First-principles data

MgSn2O3 [Pnma], Sn self-interstitial, at the allowed chemical potentials that minimize its formation energy | r2SCAN with HSE06 band edges (remark: further charges may be stable) | defect formation energy of the +4 charge state for EF at the valence band edge 3.00 eV | defect formation energy of the +3 charge state for EF at the valence band edge 3.26 eV | defect formation energy of the +2 charge state for EF at the valence band edge 2.78 eV | defect formation energy of the +1 charge state for EF at the valence band edge 3.66 eV | defect formation energy of the 0 charge state for EF at the valence band edge 4.34 eV
3R-AgRhO2, Er incorporated on the Ag sublattice, at the allowed chemical potentials that minimize its formation energy | r2SCAN with HSE06 band edges (remark: further charges may be stable) | defect formation energy of the +2 charge state for EF at the valence band edge 3.04 eV | defect formation energy of the +1 charge state for EF at the valence band edge 4.86 eV
Zr2SeS3 [C2/m], S antisite on the Se site, at the allowed chemical potentials that minimize its formation energy | r2SCAN+rVV10 with HSE06 band edges | defect formation energy of the +2 charge state for EF at the valence band edge 0.80 eV | defect formation energy of the 0 charge state for EF at the valence band edge -0.01 eV
Sr2CuO2Br [R-3m], Li incorporated on the Sr sublattice, at the allowed chemical potentials that minimize its formation energy | r2SCAN with HSE06 band edges | defect formation energy of the 0 charge state for EF at the valence band edge 1.51 eV | defect formation energy of the -1 charge state for EF at the valence band edge 2.90 eV
Cu2CdSnTeSe3 [Cm], Cd vacancy, in the growth that favours it most | r2SCAN+rVV10 with HSE06 band edges (remark: further charges may be stable) | defect formation energy of the -2 charge state for EF at the valence band edge 1.65 eV
BaMgTe2O7 [Ama2], H interstitial defect, at the allowed chemical potentials that minimize its formation energy | r2SCAN with HSE06 band edges | defect formation energy of the +1 charge state for EF at the valence band edge -1.84 eV | defect formation energy of the -1 charge state for EF at the valence band edge 3.84 eV
trigonal elemental selenium [P3121], Se self-interstitial, at the allowed chemical potentials that minimize its formation energy | r2SCAN+rVV10 with HSE06 band edges (remark: further charges may be stable) | defect formation energy of the 0 charge state for EF at the valence band edge 0.94 eV
Ga8As7P [F-43m], O incorporated on the As sublattice, 4a site, fractional coordinates 0, 0, 0, growth limit where the defect forms most readily | r2SCAN with HSE06 band edges (remark: further charges may be stable) | defect formation energy of the +1 charge state for EF at the valence band edge 1.63 eV | defect formation energy of the 0 charge state for EF at the valence band edge 2.45 eV
C10H8N6Se2Zn [Cmce], P on N's site, site 16g at 0.17 0.06 0.15, in equilibrium with the phases into which the crystal would decompose | r2SCAN+rVV10 with HSE06 band edges | defect formation energy of the 0 charge state for EF at the valence band edge 2.58 eV
CdIn4As4Se [R3m], As antisite on the Se site, at the allowed chemical potentials that minimize its formation energy | r2SCAN+rVV10 with HSE06 band edges | defect formation energy of the 0 charge state for EF at the valence band edge 0.67 eV | defect formation energy of the -1 charge state for EF at the valence band edge 0.71 eV
chalcopyrite silver aluminium diselenide, Se self-interstitial, at the allowed chemical potentials that minimize its formation energy | r2SCAN with HSE06 band edges (remark: further charges may be stable) | defect formation energy of the +2 charge state for EF at the valence band edge 1.36 eV | defect formation energy of the +1 charge state for EF at the valence band edge 1.29 eV | defect formation energy of the 0 charge state for EF at the valence band edge 1.76 eV | defect formation energy of the -1 charge state for EF at the valence band edge 3.85 eV | defect formation energy of the -2 charge state for EF at the valence band edge 5.87 eV
Hg2ZnTe3 [Cc], La incorporated on the Hg sublattice, 4a site, fractional coordinates 0, 0.08, 0, growth limit where the defect forms most readily | r2SCAN+rVV10 with HSE06 band edges | defect formation energy of the +1 charge state for EF at the valence band edge 1.04 eV | defect formation energy of the 0 charge state for EF at the valence band edge 1.69 eV | defect formation energy of the -1 charge state for EF at the valence band edge 3.12 eV
CaCuN [P42/mmc], O incorporated on the N sublattice, at the allowed chemical potentials that minimize its formation energy | r2SCAN with HSE06 band edges (remark: further charges may be stable) | defect formation energy of the +1 charge state for EF at the valence band edge 0.80 eV | defect formation energy of the 0 charge state for EF at the valence band edge 2.17 eV
Ra2SrSe3 [P-3m1], K incorporated on the Ra sublattice, at the allowed chemical potentials that minimize its formation energy | r2SCAN+rVV10 with HSE06 band edges (remark: further charges may be stable) | defect formation energy of the +1 charge state for EF at the valence band edge 1.18 eV | defect formation energy of the 0 charge state for EF at the valence band edge 0.85 eV | defect formation energy of the -1 charge state for EF at the valence band edge 1.34 eV
Ga4Sb3As [I-42m], H interstitial defect, at the allowed chemical potentials that minimize its formation energy | r2SCAN+rVV10 with HSE06 band edges | defect formation energy of the +1 charge state for EF at the valence band edge 1.61 eV | defect formation energy of the 0 charge state for EF at the valence band edge 2.34 eV | defect formation energy of the -1 charge state for EF at the valence band edge 2.51 eV
YZnAsO [P4/nmm], Y vacancy defect, at the allowed chemical potentials that minimize its formation energy | r2SCAN with HSE06 band edges | defect formation energy of the 0 charge state for EF at the valence band edge 4.81 eV | defect formation energy of the -1 charge state for EF at the valence band edge 4.82 eV | defect formation energy of the -2 charge state for EF at the valence band edge 4.85 eV | defect formation energy of the -3 charge state for EF at the valence band edge 4.93 eV